IrFe2 (C2/m) was studied in r²SCAN (remark: metallic, and in good metals electrons carry most of the heat), where its Pugh's ductility index (B/G) equals 2.62, its longitudinal sound velocity equals 4.94 km s⁻¹, its transverse acoustic velocity equals 2.48 km s⁻¹, its mean sound speed equals 2.79 km s⁻¹, its θ_D equals 354 K and its minimum lattice thermal conductivity κ_min equals 1.0 W/mK. Within r²SCAN+U, Cr2AlScO6 (R3) is found to have a Pugh's ductility index (B/G) of 1.94, a longitudinal sound velocity of 9.15 km s⁻¹, a transverse acoustic velocity of 5.06 km s⁻¹, a mean sound speed of 5.64 km s⁻¹, a θ_D of 782 K and a minimum lattice thermal conductivity κ_min of 2.3 W/mK. Within r²SCAN+rVV10, Mo3BaTe3 (P63/m) (remark: metallic, and in good metals electrons carry most of the heat) is found to have a Pugh's ductility index (B/G) of 1.71, a longitudinal sound velocity of 3.68 km s⁻¹, a transverse acoustic velocity of 2.11 km s⁻¹, a mean sound speed of 2.35 km s⁻¹, a θ_D of 236 K and a minimum lattice thermal conductivity κ_min of 0.50 W/mK. Within r²SCAN, GaRhRuTa (I-4m2) (remark: metallic, and in good metals electrons carry most of the heat) is found to have a Pugh's ductility index (B/G) of 2.37, a longitudinal sound velocity of 5.51 km s⁻¹, a transverse acoustic velocity of 2.86 km s⁻¹, a mean sound speed of 3.20 km s⁻¹, a θ_D of 390 K and a minimum lattice thermal conductivity κ_min of 1.0 W/mK.